First-principles data

Within optB88-vdW, tetragonal FeRhAl₂(110) (space group #123) (8.2 Å thick layer) is found to have a near-Fermi-level density of states (DOS, window half-width ≈ 0.2 eV) of 0.636 states/eV per atom, a spin polarization P close to the Fermi level of -32.99 % and a largest atomic spin magnetic moment of 2.143 Bohr magnetons.